Task: estimate the N12 result for the yttrium rhodium aluminum germanide Y₂RhAl₄Ge₂ (I4/mmm) (remark: doubtful: it includes the strain energy of another functional's geometry).
Answer: E_form -0.77 eV atom⁻¹

Q: What does mBEEF give for Fe4Co3Ni9 (P-4m2) (remark: doubtful: it includes the strain energy of another functional's geometry)?
A: The E_form is -0.14 eV atom⁻¹.

Task: estimate the r²SCAN-L result for intermetallic W₄Cr₉ (R-3m) (remark: doubtful: it includes the strain energy of another functional's geometry).
Answer: E_form 0.13 eV atom⁻¹

Task: estimate the r²SCAN+rVV10 result for distrontium stannate (Sr₂SnO₄) (P4₂/ncm).
Answer: E_form -2.72 eV atom⁻¹

Task: estimate the GGA-PBEsol result for the zirconium titanium nitride Zr₅Ti₃N₈ (P4/mmm).
Answer: E_form -1.87 eV atom⁻¹

Task: estimate the GGA-PBEsol result for intermetallic YRhZn (P-62m).
Answer: E_form -0.68 eV atom⁻¹

Q: What does r²SCAN+D3(BJ) give for a sheet of Hf3TiSe8 (R-3m) (1 layer)?
A: The E_form is -1.40 eV atom⁻¹.

Q: What does DFT-LDA give for intermetallic Zr₂ZnAl (I4/mmm) (remark: doubtful: it includes the strain energy of another functional's geometry)?
A: The E_form is -0.34 eV atom⁻¹.

Q: What does PBEsol+D3(BJ) give for CuHg2GaTe3S (Cm) (remark: doubtful: it includes the strain energy of another functional's geometry)?
A: The E_form is -0.17 eV atom⁻¹.

Task: estimate the GGA-PBEsol result for Au₂CoCu₂N₂Ni₃ (Fmmm).
Answer: E_form -0.04 eV atom⁻¹

Q: What does PET-OMat-S (machine-learned potential) give for Ti4Ir2Ru (P-1)?
A: The E_form is -0.77 eV atom⁻¹.

Q: What does MACE-MPA-0 (machine-learned potential) give for the manganese iron boride Mn₃FeB₄ (Pm)?
A: The E_form is -0.50 eV atom⁻¹.

Q: What does PET-MAD-S 1.6 (machine-learned potential) give for the rubidium tin zinc telluride Rb₂SnZn₂Te₄ (C2/m)?
A: The E_form is -0.77 eV atom⁻¹.

Task: estimate the r²SCAN result for intermetallic W₄Ir₅Zn (P4/mmm).
Answer: E_form -0.31 eV atom⁻¹

Q: What does SOGGA give for CrB-type manganese monoboride (remark: doubtful: it includes the strain energy of another functional's geometry)?
A: The E_form is -0.58 eV atom⁻¹.
In the lab, MnB (orthorhombic, Pnma) shows a formation enthalpy of -75.3 kJ/mol, or -0.39 eV/atom (298.15 K).

Q: What does MACE-MPA-0 (machine-learned potential) give for Al₃As₃GaSb (P3m1)?
A: The E_form is -0.35 eV atom⁻¹.

Task: estimate the GGA-PBEsol result for SnGe3 (Pmm2).
Answer: E_form 0.05 eV atom⁻¹

Q: What does AM05 give for Cd₂HgS₂Se (Cmc2₁) (remark: doubtful: it includes the strain energy of another functional's geometry)?
A: The E_form is -0.44 eV atom⁻¹.

Q: What does HSE give for AsMo₂S₂ (P2₁/m) (remark: doubtful: it includes the strain energy of another functional's geometry)?
A: The E_form is -0.65 eV atom⁻¹.

Q: What does TPSS give for the ytterbium silver germanide YbAgGe (P-62m) (remark: doubtful: it includes the strain energy of another functional's geometry)?
A: The E_form is -0.55 eV atom⁻¹.

Q: What does GGA-PBEsol give for As₂GeMg₂P₂Si (C2)?
A: The E_form is -0.30 eV atom⁻¹.

Q: What does HSE give for intermetallic SrCaAg₄Al₄ (Imma)?
A: The E_form is -0.22 eV atom⁻¹.

Q: What does vdW-DF-cx give for intermetallic La₃Pd₂Sn₄ (C2/m) (remark: doubtful: it includes the strain energy of another functional's geometry)?
A: The E_form is -0.84 eV atom⁻¹.

Task: estimate the GAM result for ScMoO2 (R-3m) (remark: doubtful: it includes the strain energy of another functional's geometry).
Answer: E_form -1.60 eV atom⁻¹

Task: estimate the MS-PBEl result for intermetallic ZrAu (P4/nmm) (remark: doubtful: it includes the strain energy of another functional's geometry).
Answer: E_form -0.64 eV atom⁻¹

Task: estimate the r²SCAN+SOC result for Sr2Ca2Mg (I4/mmm).
Answer: E_form -0.01 eV atom⁻¹

Task: estimate the r²SCAN result for FeN4 (P-1) (remark: doubtful).
Answer: E_form 0.51 eV atom⁻¹

Task: estimate the r²SCAN result for SeTeU (Pnma).
Answer: E_form -1.32 eV atom⁻¹

Task: estimate the GGA-PBEsol result for Pd₈SSe₇ (P1).
Answer: E_form -0.34 eV atom⁻¹

Q: What does r²SCAN give for AsIn₄P₂Sb (Amm2)?
A: The E_form is -0.31 eV atom⁻¹.

Task: estimate the r²SCAN result for the barium lead telluride BaPb₄Te₅ (Immm).
Answer: E_form -0.81 eV atom⁻¹

Task: estimate the HSE result for SiSn (Pnnm).
Answer: E_form 0.12 eV atom⁻¹